Calculated properties

r2SCAN+SOC predicts that the tantalum tungsten molybdenum silicide TaWMoSi6 (Fmm2) has a density of electronic states g(E) within roughly 0.2 eV on either side of the Fermi level of 0.262 states/eV per atom.
DFT-HSE06 predicts that the zirconium palladium germanide ZrPdGe (P63mc) has a density of electronic states g(E) within roughly 0.2 eV on either side of the Fermi level of 0.221 states/eV per atom.